Computed values

We ran scalar-relativistic Hartree-Fock on a neutral P atom interacting with a neutral Cd atom in vacuum (lowest-lying state found, measured from the free-atom dissociation limit) (remark: not checked against measurements) and found that its potential energy of interaction with the atoms 2 Å apart is 2.500 eV, its potential energy of interaction with the atoms 2.2 Å apart is 0.983 eV, its potential energy of interaction with the atoms 2.4 Å apart is 0.358 eV and its potential energy of interaction with the atoms 2.6 Å apart is 0.168 eV.